Compound & Case & Functional & Remark & Result \\
\hline
SiO₂ (amorphous, surface OH: 4.1 nm⁻²) & band of the skeletal bend at N bonded to two C and Hf (mixed with the torsion of CH3 bonded to N; torsion of CH3 bonded to C; one mode per cell) at the reacting site before the step O-H* + O-Hf(NEtMe)3* → (O)2Hf(NEtMe)2* + HNEtMe (earlier: Hf(NEtMe)4 binds at O-H and loses NEtMe as HNEtMe), 1.5 nm² cell & rev-vdW-DF2 & not checked against measurements; one small patch, and a learned potential made the glass; less sure, as it couples to atoms that were held & IR band intensity per simulation cell (electric field along the surface normal) 16 km/mol \\
otherwise hydrogen-saturated 2×1 silicon (001) surface & band of the antisymmetric C-H stretch of CH3 bonded to Ge (2 modes per cell) at the reacting site after the step SiH3CH3(g) → SiH3* + CH3* (at neighbouring atoms of two dimers in one row (bare Ge and bare Ge)), 2.4 nm² cell & PBEsol & not checked against measurements; the product may have lower forms; rough, from few k-points & IR intensity per cell summed over both in-plane directions 2.9 km/mol \\